Calculated properties

binary-encounter-Bethe (BEB) theory on G0W0 levels//ωB97X-D3(BJ) predicts that gaseous Zn(OiPr) (name: isopropoxozinc) (remark: not checked against measurements) has a total electron-impact ionization cross section at 10 eV of 0.242 Å², a total electron-impact ionization cross section at 12 eV of 0.819 Å², a total electron-impact ionization cross section at 15 eV of 2.13 Å², a total electron-impact ionization cross section at 20 eV of 4.94 Å², a total electron-impact ionization cross section at 30 eV of 9.07 Å² and a total electron-impact ionization cross section at 50 eV of 12.7 Å².

PBEsol ΔSCF on r²SCAN+rVV10 geometries gives a C atom (bonded to 2 H and 2 C; one of 2 alike) of intact adsorbed BuNH2 on hydroxylated (-111) face of monoclinic-phase ZrO2 bearing 4.5 bridging OH groups per square nanometer (coverage 0.75 per nm²) (remark: its lab check passed, but had no case like this; a bond of the surface opens) a core-level C 1s binding energy (from the vacuum level of the adsorbate-free surface, calibrated to one measured line) of 289.70 eV.

harmonic transition-state theory on optB88-vdW//rev-vdW-DF2 predicts that dissociation of adsorbed SiHCl3 into SiCl3* and H* on the Ru/Si-terminated (110) surface of CsCl-type RuSi at an extra Si precoverage of 14.4 nm⁻² (0.97 nm² cell) (remark: the same calculation in rev-vdW-DF2 missed its lab check on clean surfaces' barriers; the surface itself rearranges) has a log10 of the backward rate constant in s⁻¹ (300 °C, per site at unit coverages) of 0.2.

RPBE on r²SCAN+rVV10 geometries gives a short-circuited Mo(110)/ZrO2(001)/Mo(110) capacitor with a polar Pca2_1 film (10 cation planes thick, bcc Mo strained to fit the film, abrupt single-domain model, polarization counted from cubic fluorite) (remark: the same calculation in r2SCAN+rVV10 missed its lab check; includes any change in the interface's bonding) a change in the electron barrier on polarization switching (pointing away from the electrode minus toward it) of 0.02 eV.

HSE06 on r²SCAN geometries gives an O atom (neighbours Ga at 1.89 Å (which has 3 O), In at 2.06 Å (4 O), In at 2.21 Å (6 O); 2.41 Å from the defect) at an O vacancy holding one H (charge 0; as H on metal; the missing O was bonded to 2 In and 1 Ga; nearest metals Ga at 1.9 Å, In at 2.3 Å, Zn at 2.7 Å, In at 2.7 Å and In at 3.6 Å) in amorphous InGaZnO4 (cooled at 270 K/ps) (remark: not checked against measurements; a learned potential made the glass; it may ionize in a larger cell; this form is never the stable one in HSE06) an isotropic ¹⁷O hyperfine coupling of -81.0 MHz, a principal ¹⁷O hyperfine value (smallest in size) of -69.0 MHz, a principal ¹⁷O hyperfine value (middle in size) of -70.0 MHz and a principal ¹⁷O hyperfine value (largest in size) of -104 MHz.

DD-PBE0 on HSE06 geometries gives the Ga_Ti–Ga_Ti complex in rutile titanium dioxide (charge -1, spin 1/2, about C2 symmetry, nucleus: O with 3 Ti at 1.94 to 2.00 Å, 2.74 Å from the atom with the most spin, mean of 4 alike) (remark: this charge is never the stable one) an isotropic ¹⁷O hyperfine coupling a of -2.88 MHz, an axial ¹⁷O hyperfine coupling b (A∥ = a + 2b) of -4.56 MHz, a quadrupole coupling eQVzz/h of ¹⁷O of 1.60 MHz and a net spin on the atom (in its Voronoi cell) of 0.025 electrons.

rev-vdW-DF2//r²SCAN+rVV10 gives the removal of one surface atom as CoCl2(g) on Cl-covered Co(0001) at a coverage of 4.8 Cl atoms/nm², starting from the clean surface (0.63 nm² cell) (remark: not checked against measurements; an upper bound) a removal energy (at the easiest site found, with any ligands taken from the surface) of 5.80 eV.

r²SCAN with HSE06 band edges gives the point defect C_i in ordered inverse spinel zinc orthostannate (space group No. 91) (remark: a lower state may be missing; a charge may not be stable; the host's gap may be too narrow) a transition level above valence band (+2/+1) of 2.81 eV, a transition level below conduction band (+2/+1) of 0.46 eV, a transition level above valence band (+1/0) of 2.92 eV and a transition level below conduction band (+1/0) of 0.35 eV.

r²SCAN+rVV10 gives a metal-ferroelectric-metal stack of (111)-oriented Pca2_1 Hf0.5Zr0.5O2 and Rh(111) electrodes at zero bias (6 cation planes thick, ordered alloy, fcc Rh strained to fit the film, abrupt single-domain model, polarization counted from cubic fluorite, with 1 O added for each outermost cation at its top interface, polarized away from the top interface, at the interface that the polarization points away from) (remark: not checked against measurements; the film reconstructed here) an areal density of contacts from the film's O to the electrode's Rh of 33.1 per nm², a shortest length of contacts from the film's O to the electrode's Rh of 1.97 Å, a mean length of contacts from the film's O to the electrode's Rh of 2.01 Å, an areal density of contacts from the film's Hf to the electrode's Rh of 4.4 per nm², a shortest length of contacts from the film's Hf to the electrode's Rh of 3.58 Å and a mean length of contacts from the film's Hf to the electrode's Rh of 3.68 Å.

PBEsol ΔSCF on r²SCAN+rVV10 geometries gives a C atom (bonded to 3 C and Hf; one of 2 alike) of intact adsorbed Hf(MeCp)2Me(OMe) on SiO2 (amorphous, 4.1 surface F per nm²) (coverage 0.69 per nm²) (remark: not checked against measurements; one small patch, and a learned potential made the glass; the surface is metastable, as it has a lower form; partly dissociated, with a bond stretched by over 18%) a core-level C 1s binding-energy shift (relative to C bonded to 3 C and Hf in gaseous Hf(MeCp)2Me(OMe)) of 0.50 eV.

a mean-field microkinetic model on rev-vdW-DF2 (worse than guessing on published processes) predicts that Ni growth on Ni(111) by thermal ALD, half-cycle A: NiCl2, half-cycle B: NH3 (doses: 10 Pa for 2 s then 100 Pa for 10 s, with 5 s purges) (remark: this model missed its lab check; growth may be false or begin too cold, as the functionals may put it too far downhill; saturation is unsure, as dense layers rebuild the surface; rests on which adsorbates are assumed to crowd each other; the precursor would condense) has a highest temperature of the ALD window (scanned from 50 to 400 °C) of 350 °C.

DD-r²SCAN predicts that a vacancy of S in zinc-blende ZnS (space group F-43m) (net spin 1 μB at charge -1 and 0 μB at charge -2) (remark: such values missed their lab check) has a relaxation energy (charge -1, from the geometry of charge -2) of 0.59 eV, a Huang Rhys factor (charge -1, from the geometry of charge -2) of 32, an effective phonon energy (charge -1, along the -1/-2 configuration coordinate) of 17 meV, a relaxation energy (charge -2, from the geometry of charge -1) of 0.63 eV, a Huang Rhys factor (charge -2, from the geometry of charge -1) of 29 and an effective phonon energy (charge -2, along the -1/-2 configuration coordinate) of 20 meV.